DFT results

tetragonal zirconium cobalt germanide (ZrCo₂Ge₃) in I4/mmm ((001) biaxial strain, ε = -1%) was studied in r²SCAN, where its density of states within about 0.4 eV of the Fermi level equals 0.566 states/eV per atom, its energy relative to the unstrained cell equals 2.641 meV/atom and its mean in-plane stress, positive in tension equals -2.532 GPa. Within PET-MAD-S 1.6 (machine-learned potential), monoclinic silver cadmium gallium selenide (AgCd₂GaSe₄) in Pm is found to have a formation energy of -0.58 eV per atom. Hf6Co4Cu5Au in Amm2 (at 12 GPa) was studied in r2SCAN+SOC, where its density of states within about 0.4 eV of the Fermi level equals 0.656 states/eV per atom. Within MACE-MPA-0 (machine-learned potential), tetragonal chromium nitride (CrN) in I4/mmm (ε = -3% along [100], all other strain components zero) is found to have an energy relative to the unstrained cell of 6.131 meV/atom and a uniaxial stress, positive in tension of -8.676 GPa.